Relaxed structures from a DFT study of O on As's site at the As core of the Frank partial of vacancy type in GaAs (F-43m)

They can include metastable forms and reference structures, such as a clean host or a free molecule. Learned potentials proposed many of the starting structures, and made any amorphous part.

The defect in the dipole's cell (As307Ga308O, charge +1), relaxed in r2SCAN:
616
Lattice="21.3215 -21.2769 -1.8854 20.0624 21.2769 1.9412 0 0 16.0337" pbc="T T T"
Ga 26.28 -11.037 0.03
As 26.287 -8.581 0.032
Ga 28.536 -7.62 0.009
As 33.073 -7.474 0.033
Ga 7.864 -6.637 0.044
As 28.512 -5.212 0.02
Ga 24.008 -4.542 0.039
As 7.917 -4.166 0.033
Ga 30.558 -3.89 0.034
As 35.282 -3.746 0.049
Ga 10.28 -3.613 -0.033
Ga 3.354 -2.955 0.031
As 24.105 -2.108 0.034
Ga 29.55 -1.704 0.032
Ga 26.371 -1.226 0.018
As 3.498 -0.47 0.043
As 37.71 -0.359 0.048
As 19.104 -18.343 0.09
Ga 21.491 -17.577 0.094
As 21.579 -15.113 0.072
Ga 23.935 -14.334 0.061
Ga 16.942 -14.099 0.077
As 23.963 -11.871 0.05
As 16.997 -11.632 0.07
Ga 19.342 -10.941 0.065
Ga 12.428 -10.399 0.077
As 19.374 -8.489 0.063
As 12.445 -7.942 0.089
Ga 21.697 -7.75 0.052
Ga 14.812 -7.378 0.063
Ga 35.274 -6.273 0.051
As 21.707 -5.305 0.051
As 14.844 -4.942 0.068
Ga 17.185 -4.3 0.077
Ga 37.639 -2.856 0.055
As 17.235 -1.873 0.108
Ga 19.563 -1.177 0.063
Ga 12.706 -0.584 0.095
As 12.635 1.758 0.855
Ga 9.476 7.551 1.801
As 7.357 6.189 1.946
As 9.532 10.01 1.883
Ga 11.685 11.314 1.916
Ga 27.453 -14.283 2.039
As 27.467 -11.785 2.042
Ga 29.681 -10.631 2.017
As 29.76 -8.169 2.032
Ga 25.147 -7.765 2.04
Ga 31.895 -6.801 2.041
As 25.15 -5.315 2.04
Ga 27.411 -4.391 2.025
As 31.891 -4.29 2.04
As 4.504 -3.839 2.033
Ga 6.894 -3.165 2.036
Ga 34.056 -2.945 2.047
As 27.732 -1.96 2.027
Ga 23.001 -1.248 2.044
As 7.174 -0.648 2.024
As 34.065 -0.313 2.039
Ga 4.812 0.32 2.022
Ga 31.874 0.99 2.027
As 22.992 1.179 2.039
Ga 25.3 1.952 2.029
Ga 18.551 2.082 2.031
As 4.971 2.822 2.01
As 32.153 3.475 2.018
Ga 7.372 3.618 2.014
Ga 34.538 4.03 2.022
As 25.292 4.36 2.021
As 18.501 4.504 2.03
Ga 27.64 4.929 2.017
Ga 20.798 5.306 2.038
As 34.648 6.519 2.011
As 27.722 7.362 2.002
As 14.164 7.567 1.983
As 20.839 7.737 1.984
Ga 30.101 7.867 2.006
Ga 23.157 8.479 1.994
Ga 16.356 8.595 1.962
As 30.122 10.326 1.999
As 23.183 10.921 1.98
As 16.316 11.026 1.951
Ga 25.525 11.606 1.988
Ga 18.621 11.862 1.963
As 25.561 14.054 1.977
As 18.64 14.317 1.956
Ga 20.979 15.102 1.966
As 21.046 17.562 1.959
As 22.681 -18.405 2.103
Ga 17.935 -17.491 2.094
As 25.116 -15.144 2.069
As 18.059 -15.011 2.08
Ga 20.419 -14.274 2.078
As 20.474 -11.809 2.068
As 13.545 -11.332 2.07
Ga 22.81 -11.042 2.057
Ga 15.896 -10.711 2.074
As 22.838 -8.584 2.053
As 15.92 -8.258 2.075
As 8.96 -7.559 2.055
Ga 18.265 -7.61 2.068
Ga 11.31 -6.956 2.063
As 18.291 -5.169 2.074
As 11.328 -4.468 2.066
Ga 20.609 -4.45 2.059
Ga 13.732 -4.09 2.073
As 20.692 -2.014 2.058
As 13.7 -1.686 2.087
Ga 16.067 -1.024 2.107
Ga 38.95 0.453 2.051
As 16.266 1.384 2.108
Ga 14.218 5.158 2.32
As 11.715 4.771 2.613
As 12.823 1.611 3.383
As 10.878 6.887 3.675
O 15.347 4.419 3.754
Ga 12.902 8.284 3.887
As 12.901 10.705 3.928
As 15.151 14.243 3.945
As 17.504 17.594 3.948
As 19.969 20.876 3.949
Ga 26.268 -11.037 4.048
As 26.279 -8.579 4.047
As 12.448 -7.929 4.043
Ga 28.513 -7.588 4.028
As 33.078 -7.486 4.046
As 28.5 -5.19 4.037
Ga 24.014 -4.545 4.048
Ga 30.557 -3.888 4.042
As 35.281 -3.746 4.049
Ga 3.354 -2.959 4.028
As 24.109 -2.111 4.05
Ga 29.55 -1.703 4.016
Ga 26.375 -1.233 4.043
As 3.503 -0.474 4.001
Ga 1.162 0.398 3.996
As 30.535 0.497 4.036
Ga 35.358 0.51 4.035
As 26.402 1.148 4.042
Ga 21.862 2.016 4.043
Ga 15.095 2.451 3.965
As 8.548 2.622 4.041
As 35.614 3.044 4.031
Ga 3.75 3.656 3.997
As 28.731 4.119 4.04
As 21.898 4.451 4.032
Ga 31.12 4.48 4.035
Ga 17.162 5.196 3.951
Ga 24.211 5.194 4.04
As 31.209 6.939 4.016
Ga 33.573 7.483 4.019
As 24.269 7.623 3.997
As 17.379 7.667 3.966
Ga 26.611 8.279 3.985
Ga 19.696 8.521 3.987
As 26.641 10.713 3.985
As 19.724 10.986 3.971
Ga 29.016 11.256 4
Ga 15.138 11.769 3.951
Ga 22.056 11.771 3.981
As 22.111 14.235 3.972
Ga 24.467 14.961 3.983
Ga 17.469 15.126 3.956
Ga 19.872 18.398 3.957
As 19.106 -18.345 4.102
Ga 21.493 -17.581 4.107
As 21.578 -15.117 4.086
Ga 23.932 -14.339 4.077
Ga 16.941 -14.105 4.082
As 23.956 -11.875 4.064
As 16.998 -11.637 4.075
Ga 19.343 -10.944 4.073
Ga 12.435 -10.386 4.059
As 19.376 -8.491 4.07
Ga 21.701 -7.753 4.06
Ga 14.811 -7.36 4.084
Ga 7.864 -6.623 4.059
Ga 35.276 -6.274 4.058
As 21.712 -5.308 4.059
As 14.837 -4.918 4.094
Ga 17.184 -4.304 4.078
As 7.916 -4.144 4.066
Ga 37.639 -2.855 4.062
As 17.245 -1.877 4.065
Ga 19.566 -1.158 4.051
Ga 12.758 -0.701 4.146
As 37.709 -0.358 4.053
Ga 8.253 0.115 4.145
As 19.561 1.271 4.084
Ga 10.286 -3.608 4.166
Ga 11.004 3.1 4.22
As 10.386 -1.173 4.797
Ga 28.616 1.828 4.796
Ga 9.567 7.33 5.796
As 9.595 9.871 5.837
As 7.353 6.157 5.902
As 14.036 7.484 5.89
Ga 11.685 11.294 5.928
As 27.484 -11.802 6.039
Ga 29.711 -10.671 5.962
As 29.772 -8.196 6.006
Ga 31.893 -6.797 6.041
Ga 27.412 -4.385 6.047
As 31.891 -4.284 6.048
As 4.471 -3.846 6.041
As 27.753 -1.957 6.046
Ga 16.18 -0.935 6.038
As 34.126 -0.344 6.048
Ga 4.668 0.341 6.03
Ga 31.934 0.869 6.038
As 22.946 1.168 6.044
Ga 25.225 1.912 6.034
As 4.958 2.825 6.001
As 32.15 3.411 6.028
Ga 7.378 3.615 6.019
Ga 34.524 4.02 6.034
As 25.333 4.342 6.022
As 18.379 4.534 5.996
Ga 27.666 5.063 6.021
Ga 20.722 5.297 5.991
As 34.647 6.51 6.025
As 27.708 7.461 6.009
As 20.842 7.731 5.991
Ga 30.105 7.886 6.013
Ga 16.295 8.499 5.973
Ga 23.162 8.479 5.996
As 30.131 10.341 6.006
As 23.184 10.92 5.987
As 16.286 10.959 5.955
Ga 25.532 11.589 5.994
Ga 18.595 11.832 5.97
As 25.566 14.045 5.989
As 18.628 14.295 5.96
Ga 20.97 15.091 5.97
As 21.043 17.555 5.961
As 22.694 -18.404 6.115
Ga 17.933 -17.49 6.102
As 25.137 -15.145 6.076
As 18.057 -15.009 6.09
Ga 20.416 -14.273 6.087
Ga 27.492 -14.306 6.05
As 20.473 -11.809 6.078
As 13.534 -11.311 6.076
Ga 22.807 -11.04 6.069
Ga 15.894 -10.724 6.078
As 22.838 -8.582 6.064
As 15.921 -8.276 6.075
Ga 25.146 -7.761 6.053
As 8.974 -7.565 6.06
Ga 18.263 -7.616 6.074
Ga 11.359 -7.079 6.073
As 25.152 -5.312 6.053
As 18.288 -5.177 6.073
As 11.415 -4.645 6.074
Ga 20.604 -4.456 6.061
Ga 13.749 -3.992 6.099
Ga 6.838 -3.161 6.064
Ga 34.071 -2.961 6.055
As 20.663 -2.021 6.061
As 13.858 -1.538 6.149
Ga 22.977 -1.259 6.051
As 6.93 -0.629 6.082
Ga 38.958 0.45 6.059
As 16.019 1.509 6.079
Ga 18.389 2.113 6.079
Ga 13.718 5.123 6.316
As 12.106 3.338 6.371
As 10.387 -1.175 7.33
Ga 28.615 1.828 7.269
As 10.71 6.832 7.849
Ga 12.847 8.146 7.933
As 12.887 10.615 7.921
As 15.144 14.223 7.948
Ga 26.285 -11.039 8.049
Ga 28.54 -7.623 8.028
As 33.079 -7.489 8.043
As 28.514 -5.215 8.041
As 7.917 -4.163 8.048
Ga 10.28 -3.61 7.977
Ga 3.355 -2.953 8.047
Ga 26.371 -1.227 8.036
Ga 8.34 0.205 7.963
Ga 1.161 0.399 8.035
As 30.532 0.495 8.036
As 26.401 1.153 8.028
As 19.568 1.261 8.042
Ga 21.864 2.023 8.042
As 8.592 2.827 8.045
As 35.614 3.041 8.038
Ga 3.771 3.656 8.007
As 28.731 4.124 8.007
As 21.867 4.457 7.997
Ga 31.121 4.481 8.016
Ga 24.188 5.193 7.991
As 31.208 6.941 8.016
Ga 33.569 7.497 8.023
As 24.261 7.622 8.006
As 17.453 7.782 7.991
Ga 26.605 8.275 8.028
Ga 19.748 8.587 7.993
As 26.636 10.709 8.009
As 19.75 11.032 7.98
Ga 29.009 11.253 8.008
Ga 15.117 11.735 7.954
Ga 22.076 11.794 7.989
As 22.113 14.248 7.979
Ga 24.462 14.962 7.986
Ga 17.464 15.118 7.961
As 17.505 17.591 7.954
Ga 19.878 18.399 7.964
As 19.994 20.878 7.956
As 19.106 -18.344 8.108
Ga 21.494 -17.578 8.112
As 21.582 -15.114 8.091
Ga 23.939 -14.335 8.079
Ga 16.942 -14.099 8.093
As 23.967 -11.873 8.069
As 16.997 -11.632 8.086
Ga 19.341 -10.942 8.081
Ga 12.427 -10.396 8.091
As 26.29 -8.583 8.051
As 19.375 -8.49 8.077
As 12.444 -7.938 8.102
Ga 21.698 -7.751 8.068
Ga 14.813 -7.379 8.073
Ga 7.867 -6.635 8.06
Ga 35.277 -6.279 8.066
As 21.707 -5.305 8.066
As 14.845 -4.944 8.075
Ga 24.009 -4.543 8.056
Ga 17.182 -4.285 8.063
Ga 30.562 -3.896 8.057
As 35.283 -3.75 8.064
Ga 37.64 -2.858 8.071
As 24.105 -2.109 8.051
As 17.227 -1.851 8.064
Ga 29.553 -1.708 8.053
Ga 19.557 -1.169 8.073
Ga 12.696 -0.594 8.126
As 3.5 -0.468 8.059
As 37.71 -0.361 8.065
Ga 35.359 0.507 8.061
Ga 17.384 5.36 8.066
Ga 14.941 2.12 8.239
Ga 10.74 4.322 8.18
As 15.109 4.525 8.19
As 12.598 1.731 8.925
Ga 9.477 7.556 9.812
As 9.535 10.011 9.891
Ga 11.695 11.295 9.924
Ga 29.693 -10.639 10.038
Ga 27.41 -4.393 10.043
As 4.507 -3.831 10.049
As 27.729 -1.962 10.045
As 7.179 -0.648 10.041
Ga 4.816 0.32 10.038
Ga 31.874 0.989 10.044
As 22.988 1.184 10.047
Ga 25.297 1.956 10.04
As 4.978 2.822 10.027
As 32.151 3.474 10.036
Ga 7.383 3.616 10.042
Ga 34.537 4.03 10.039
As 25.279 4.363 10.017
As 18.532 4.523 10.04
Ga 27.631 4.93 10.024
Ga 20.821 5.305 10.028
As 7.361 6.187 9.958
As 34.648 6.519 10.028
As 27.72 7.363 10.016
As 14.097 7.651 9.958
As 20.848 7.743 10.006
Ga 30.1 7.867 10.021
Ga 23.162 8.484 10.01
Ga 16.341 8.586 9.989
As 30.122 10.326 10.013
As 23.189 10.926 9.997
As 16.31 11.023 9.969
Ga 25.529 11.609 10.003
Ga 18.617 11.867 9.981
As 25.564 14.057 9.993
As 18.639 14.32 9.971
Ga 20.98 15.105 9.982
As 21.047 17.565 9.975
As 22.687 -18.405 10.121
Ga 17.935 -17.491 10.11
As 25.121 -15.145 10.087
As 18.059 -15.01 10.097
Ga 20.42 -14.272 10.095
Ga 27.46 -14.287 10.058
As 20.474 -11.807 10.086
As 27.475 -11.788 10.06
As 13.543 -11.331 10.085
Ga 22.81 -11.042 10.074
Ga 15.895 -10.71 10.089
As 22.837 -8.584 10.07
As 15.918 -8.257 10.089
As 29.763 -8.178 10.051
Ga 25.147 -7.766 10.057
As 8.958 -7.562 10.071
Ga 18.262 -7.603 10.076
Ga 11.307 -6.958 10.078
Ga 31.907 -6.825 10.062
As 25.149 -5.315 10.057
As 18.285 -5.16 10.07
As 11.321 -4.472 10.083
Ga 20.605 -4.449 10.07
As 31.898 -4.309 10.059
Ga 13.729 -4.114 10.084
Ga 6.896 -3.164 10.052
Ga 34.058 -2.953 10.064
As 20.686 -2.013 10.067
As 13.709 -1.718 10.096
Ga 22.994 -1.244 10.055
Ga 16.085 -1.072 10.089
As 34.065 -0.317 10.056
Ga 38.951 0.452 10.068
As 16.258 1.32 10.099
Ga 18.526 2.094 10.067
Ga 13.984 5.271 10.224
As 11.57 4.739 10.579
As 12.748 1.496 11.423
As 10.846 6.877 11.696
Ga 12.89 8.273 11.94
Ga 28.516 -7.591 12.046
Ga 3.356 -2.956 12.046
Ga 29.55 -1.705 12.029
As 3.507 -0.471 12.019
Ga 1.165 0.398 12.014
Ga 15.049 2.109 12.039
As 35.614 3.044 12.047
Ga 3.76 3.655 12.018
As 21.913 4.454 12.038
Ga 31.113 4.48 12.049
Ga 24.22 5.194 12.049
Ga 17.44 5.35 12.048
As 31.206 6.939 12.031
Ga 33.571 7.484 12.034
As 24.273 7.624 12.013
As 17.445 7.779 12.005
Ga 26.612 8.279 12.001
Ga 19.741 8.59 12.011
As 12.894 10.7 11.951
As 26.642 10.713 12.001
As 19.751 11.036 11.991
Ga 29.016 11.254 12.015
Ga 15.132 11.766 11.973
Ga 22.078 11.8 11.998
As 15.15 14.241 11.962
As 22.122 14.256 11.988
Ga 24.475 14.972 11.999
Ga 17.468 15.127 11.973
As 17.505 17.595 11.965
Ga 19.873 18.399 11.974
As 19.971 20.877 11.966
As 19.107 -18.344 12.118
Ga 21.494 -17.581 12.123
As 21.579 -15.116 12.102
Ga 23.935 -14.339 12.093
Ga 16.94 -14.102 12.099
As 23.958 -11.874 12.081
As 16.996 -11.635 12.092
Ga 26.271 -11.038 12.064
Ga 19.34 -10.937 12.088
Ga 12.433 -10.388 12.075
As 26.28 -8.58 12.064
As 19.371 -8.482 12.083
As 12.445 -7.932 12.06
Ga 21.697 -7.751 12.074
As 33.086 -7.506 12.075
Ga 14.809 -7.366 12.102
Ga 7.858 -6.633 12.076
Ga 35.277 -6.278 12.079
As 21.707 -5.306 12.073
As 28.501 -5.193 12.054
As 14.837 -4.928 12.111
Ga 24.009 -4.542 12.062
Ga 17.188 -4.32 12.088
As 7.9 -4.159 12.081
Ga 30.56 -3.892 12.055
As 35.282 -3.749 12.068
Ga 37.639 -2.856 12.08
As 24.101 -2.107 12.063
As 17.248 -1.902 12.074
Ga 19.562 -1.167 12.064
Ga 26.369 -1.231 12.057
As 37.709 -0.359 12.07
As 30.533 0.496 12.052
Ga 35.357 0.509 12.052
As 26.399 1.151 12.054
As 19.568 1.264 12.092
Ga 21.866 2.02 12.055
As 8.557 2.614 12.072
As 28.722 4.12 12.052
Ga 10.267 -3.64 12.192
Ga 12.709 -0.795 12.156
Ga 8.249 0.111 12.169
As 15.187 4.496 12.154
Ga 11.023 3.083 12.284
As 10.354 -1.22 12.836
Ga 28.613 1.829 12.811
Ga 9.559 7.314 13.824
As 7.348 6.148 13.927
As 9.601 9.857 13.862
Ga 29.713 -10.677 13.983
As 29.774 -8.2 14.025
Ga 25.226 1.913 14.049
As 4.966 2.824 14.026
As 32.146 3.413 14.042
Ga 34.521 4.021 14.048
As 25.329 4.344 14.043
Ga 27.662 5.063 14.039
Ga 20.819 5.295 14.048
As 34.645 6.512 14.041
As 14.003 7.511 13.969
As 27.707 7.46 14.026
As 20.863 7.736 14.009
Ga 30.103 7.885 14.03
Ga 16.257 8.512 14.001
Ga 23.174 8.484 14.016
As 30.129 10.339 14.023
As 23.191 10.925 14.004
As 16.286 10.972 13.98
Ga 11.7 11.267 13.973
Ga 25.534 11.588 14.012
Ga 18.594 11.844 13.991
As 25.562 14.042 14.006
As 18.629 14.304 13.98
Ga 20.972 15.097 13.989
As 21.045 17.56 13.979
As 22.692 -18.404 14.132
Ga 17.932 -17.489 14.117
As 25.135 -15.146 14.095
As 18.056 -15.008 14.106
Ga 20.415 -14.271 14.102
Ga 27.489 -14.306 14.071
As 20.471 -11.805 14.093
As 27.483 -11.803 14.057
As 13.534 -11.311 14.093
Ga 22.806 -11.038 14.084
Ga 15.894 -10.722 14.097
As 22.835 -8.58 14.079
As 15.919 -8.275 14.096
Ga 25.144 -7.76 14.067
As 8.971 -7.57 14.078
Ga 18.261 -7.612 14.094
Ga 11.355 -7.09 14.093
Ga 31.893 -6.796 14.058
As 25.149 -5.309 14.067
As 18.283 -5.174 14.1
As 11.409 -4.661 14.099
Ga 20.601 -4.459 14.079
Ga 27.409 -4.383 14.06
As 31.891 -4.284 14.062
Ga 13.743 -4.008 14.119
As 4.471 -3.846 14.059
Ga 6.837 -3.163 14.084
Ga 34.071 -2.96 14.071
As 20.66 -2.025 14.078
As 27.749 -1.955 14.056
Ga 22.973 -1.258 14.068
Ga 16.21 -1.039 14.1
As 6.929 -0.631 14.108
As 34.124 -0.343 14.064
Ga 4.669 0.342 14.051
Ga 38.959 0.451 14.076
Ga 31.932 0.87 14.053
As 22.947 1.17 14.057
As 16.076 1.361 14.132
Ga 18.404 2.107 14.08
Ga 7.394 3.607 14.052
As 18.523 4.532 14.062
Ga 13.9 5.072 14.14
As 13.859 -1.563 14.163
As 12.128 3.414 14.409
Ga 28.614 1.83 15.285
As 10.388 -1.181 15.363
As 10.709 6.83 15.882
Ga 8.343 0.212 15.988
As 19.585 1.25 16.047
As 26.4 1.155 16.045
Ga 3.768 3.655 16.023
As 28.729 4.125 16.025
Ga 31.12 4.482 16.033
Ga 24.211 5.191 16.034
As 31.208 6.941 16.033
Ga 33.568 7.498 16.039
As 24.266 7.621 16.028
As 17.455 7.774 15.997
Ga 12.861 8.114 16.003
Ga 26.607 8.274 16.048
Ga 19.745 8.585 15.998
As 12.894 10.594 15.986
As 26.635 10.707 16.028
As 19.752 11.03 15.994
Ga 29.008 11.25 16.027
Ga 15.111 11.739 15.977
Ga 22.076 11.794 16.004
As 15.143 14.226 15.972
As 22.112 14.248 15.996
Ga 24.461 14.961 16.004
Ga 17.464 15.119 15.981
As 17.505 17.592 15.973
Ga 19.879 18.4 15.982
As 19.995 20.879 15.973
Ga 1.16 0.399 16.052
As 30.531 0.498 16.052
Ga 35.358 0.509 16.077
Ga 21.876 2.017 16.064
As 8.621 2.834 16.084
As 35.613 3.043 16.053
As 21.9 4.451 16.063
Ga 17.407 5.342 16.064
Ga 14.989 2.108 16.22
Ga 10.798 4.346 16.213
As 15.142 4.508 16.184
